{"compound": "trigonal SnSSe", "space_group": "P3m1", "system": "two-dimensional crystal, 2 monolayers", "method": "DFT-LDA", "cleavage energy E_cl [J m⁻²]": 0.2}
{"compound": "hexagonal BN", "space_group": "P-6m2", "system": "two-dimensional crystal, 3 monolayers", "method": "rVV10", "cleavage energy E_cl [J m⁻²]": 0.5}